Formula; Symmetry; Method; Result; experimental value
KYbP2O7·2H2O; P21/c; r2SCAN; saturation magnetization 0.058 T; -
YTiCo4; F-43m; r2SCAN; "saturation magnetization 0.50 T; degree of spin polarisation at the Fermi energy -22 %"; -
LaNa3S6U2; C2/m, #12; r2SCAN; saturation magnetization 0.24 T; -
AmKO6RaW; F-43m, #216; r2SCAN; saturation magnetization 0.45 T; -
Am2CuMnO6; P21/c, #14; r²SCAN+U; "saturation magnetization 1.41 T; degree of spin polarisation at the Fermi energy 100 %"; -
AsO6PtRa; P312, #149; r2SCAN; "saturation magnetization 0.086 T; degree of spin polarisation at the Fermi energy -98 %"; -
Fe4Rh; I4/mmm, #139; r2SCAN; "saturation magnetization 2.30 T; degree of spin polarisation at the Fermi energy -44 %"; Fe0.8Rh0.2 (alloy): saturation moment per atom = 2.42 μB
AmLi7O6; R3, #146; r2SCAN; saturation magnetization 0.33 T; -
EuK2O15Ta5; Pbam, #55; r2SCAN; saturation magnetization 0.23 T; -
Mg3Sc2Y3; Immm, #71; r2SCAN; "saturation magnetization 0.016 T; degree of spin polarisation at the Fermi energy -11 %"; -
AlCuFeO4; P4122, #91; r²SCAN+U; saturation magnetization 0.67 T; -
Sr3PaO6; R-3; r2SCAN; "saturation magnetization 0.065 T; degree of spin polarisation at the Fermi energy -100 %"; -